tetragonal Sn2InBr5 (No. 140) was studied in HSEsol, where its net moment equals 0.0 μB/atom.
Within r2SCAN, 2H-CuScO2 (P63/mmc) is found to have an energy of formation of -2.6 eV/atom.
CaCu2S2 (P-3m1) was studied in r²SCAN+rVV10, where its density equals 4.55 g/cm³, its energy above competing phases equals 16 meV/atom and its cohesive energy equals 4.44 eV/atom.
MgSnN2 (Pmc21) was studied in r²SCANh, where its volume equals 14 Å³/atom.